| formula | space group | method | volume [Å³/atom] |
|---|---|---|---|
| rhombohedral Sn2Pb3Se3Te2 | R-3m, rhombohedral | DFT (r2SCAN) | 30.6 |
| trigonal Sn3S4SeTe | P3m1, trigonal | rev-vdW-DF2 | 24.9 |